[HSE] hexagonal BaAg2Al (No. 194), Au substitutional on Ag, 1 of 16 replaced: density of states N(E) averaged over approximately E_F ± 0.4 eV = 0.463 states/eV per atom
[GGA-PBEsol] orthorhombic GeBi3O7 (No. 20): density of states N(E) averaged over approximately E_F ± 0.4 eV = 0.284 states/eV per atom